DFT results

rhombohedral Al$_3$PtZr$_2$ (R$\bar{3}$m, No. 166) was studied in r2SCAN, where its L* equals 78, its CIELAB a* equals -2, its CIELAB b* equals 6 and its CIE 1976 a,b chroma equals 6.

LaAgIn2 (I4/mmm) was studied in r2SCAN, where its L* equals 85, its CIELAB a* equals -2, its CIELAB b* equals 7 and its CIE 1976 a,b chroma equals 7.

orthorhombic PtBaSb$_2$ (Cmcm, No. 63) was studied in r2SCAN+rVV10, where its L* equals 73, its CIELAB a* equals 0.00, its CIELAB b* equals 2 and its CIE 1976 a,b chroma equals 2.

tetragonal AuIr$_4$La$_2$Sb$_3$ (P$\bar{4}$m2, No. 115) was studied in r2SCAN, where its L* equals 74, its CIELAB a* equals -2, its CIELAB b* equals -1 and its CIE 1976 a,b chroma equals 2.

Within r2SCAN, monoclinic GaIn$_4$Mg$_3$ (C2/m, No. 12) is found to have a L* of 93, a CIELAB a* of 0.00, a CIELAB b* of -2 and a CIE 1976 a,b chroma of 2.

ScTaRu2 (Fm-3m) was studied in r2SCAN, where its L* equals 76, its CIELAB a* equals 1, its CIELAB b* equals -2 and its CIE 1976 a,b chroma equals 2.

cubic ZnRu$_2$Si (Fm$\bar{3}$m, No. 225) was studied in r2SCAN, where its L* equals 63, its CIELAB a* equals 9, its CIELAB b* equals -13 and its CIE 1976 a,b chroma equals 16.

CaLaGa2 (Fm-3m) was studied in r2SCAN, where its L* equals 85, its CIELAB a* equals -4, its CIELAB b* equals -3 and its CIE 1976 a,b chroma equals 5.

orthorhombic Ni$_2$Ca$_2$Ge (Fdd2, No. 43) was studied in r2SCAN, where its L* equals 76, its CIELAB a* equals -1, its CIELAB b* equals 7 and its CIE 1976 a,b chroma equals 7.

NdAg2Si2 (I4/mmm) was studied in r2SCAN, where its L* equals 73, its CIELAB a* equals 3, its CIELAB b* equals 0.00 and its CIE 1976 a,b chroma equals 3.

hexagonal InZr$_5$ (P$\bar{6}$2m, No. 189) was studied in r2SCAN, where its L* equals 82, its CIELAB a* equals 0.00, its CIELAB b* equals 4 and its CIE 1976 a,b chroma equals 4.

Within r2SCAN+rVV10, orthorhombic Bi$_3$Pd$_2$Sr$_3$ (Cmcm, No. 63) is found to have a L* of 69, a CIELAB a* of 6, a CIELAB b* of -4 and a CIE 1976 a,b chroma of 7.

ZrW2 (Fd-3m) was studied in r2SCAN, where its L* equals 82, its CIELAB a* equals -1, its CIELAB b* equals 0.00 and its CIE 1976 a,b chroma equals 1.

Within r2SCAN+rVV10, monoclinic Pd$_3$NiTe$_8$ (C2/m, No. 12) is found to have a L* of 89, a CIELAB a* of -1, a CIELAB b* of 4 and a CIE 1976 a,b chroma of 4.

La2ScMg6 (P6/mmm) was studied in r2SCAN, where its L* equals 86, its CIELAB a* equals -3, its CIELAB b* equals 1 and its CIE 1976 a,b chroma equals 4.

orthorhombic ScBi$_3$O$_7$ (C222$_1$, No. 20) was studied in r2SCAN, where its L* equals 52, its CIELAB a* equals -3, its CIELAB b* equals 9 and its CIE 1976 a,b chroma equals 10.

monoclinic ScAg$_5$Se$_4$ (C2/m, No. 12) was studied in r2SCAN, where its L* equals 68, its CIELAB a* equals -1, its CIELAB b* equals 3 and its CIE 1976 a,b chroma equals 3.

Within r2SCAN, tetragonal AgIrMg$_2$ (P4/mmm, No. 123) is found to have a L* of 82, a CIELAB a* of 2, a CIELAB b* of 7 and a CIE 1976 a,b chroma of 7.

Within r2SCAN, hexagonal Sn$_2$Rh$_3$Ca (P6/mmm, No. 191) is found to have a L* of 81, a CIELAB a* of 1, a CIELAB b* of 13 and a CIE 1976 a,b chroma of 13.

Within r2SCAN, orthorhombic Ga$_5$In (Cmmm, No. 65) is found to have a L* of 97, a CIELAB a* of 0.00, a CIELAB b* of 0.00 and a CIE 1976 a,b chroma of 0.00.

Within r2SCAN, trigonal In$_7$HfMg$_4$ (P$\bar{3}$m1, No. 164) is found to have a L* of 92, a CIELAB a* of -1, a CIELAB b* of -1 and a CIE 1976 a,b chroma of 1.

cubic Ga$_3$Ag (Pm$\bar{3}$m, No. 221) was studied in r2SCAN, where its L* equals 94, its CIELAB a* equals -1, its CIELAB b* equals -1 and its CIE 1976 a,b chroma equals 2.

Ni12GeSb3 (P4/mmm) was studied in r2SCAN, where its L* equals 82, its CIELAB a* equals 1, its CIELAB b* equals 11 and its CIE 1976 a,b chroma equals 11.

HfZr5Zn4 (P4/mmm) was studied in r2SCAN, where its L* equals 79, its CIELAB a* equals 0.00, its CIELAB b* equals 1 and its CIE 1976 a,b chroma equals 1.